Computed values

Q: What does PBE give for V_Al^0 in ordered Ga0.75Al0.25P (P-4m2) (32-atom supercell, elemental reference states)?
A: The E_form is 4.63 eV.

Task: estimate the PET-OMat-S+D3(BJ) (machine-learned potential) result for Te_i^0 in Hf4SSe6Te (Pm) (24-atom supercell, elemental reference states).
Answer: E_form 2.66 eV

Task: estimate the LDA result for a neutral Hg vacancy in Hg2SO4 (P2/c) (28-atom cell, from the pure elements) (remark: doubtful: it includes the strain energy of another functional's geometry).
Answer: E_form 2.09 eV

Q: What does PBE give for C_i^0 in HfZr2N3 (P-3m1) (36-atom supercell, elemental reference states)?
A: The E_form is 4.27 eV.

Task: estimate the PBE+D3(BJ) result for V_In^0 (4-fold site) in In2GaS4 (P3m1) (28-atom supercell, elemental reference states).
Answer: E_form -0.82 eV

Task: estimate the PBE result for H_i^0 in spinel cadmium gallate (28-atom supercell, elemental reference states).
Answer: E_form 1.41 eV

Task: estimate the MACE-MPA-0 (machine-learned potential) result for H_i^0 in alpha-tantalum hemicarbide (supercell size: 27 atoms, chemical potential limit: Ta-rich).
Answer: E_form -0.22 eV

Task: estimate the vdW-DF-cx result for V_S^0 in HfTiSSe3 (P3m1) (24-atom supercell, elemental reference states) (remark: doubtful: it includes the strain energy of another functional's geometry).
Answer: E_form 3.41 eV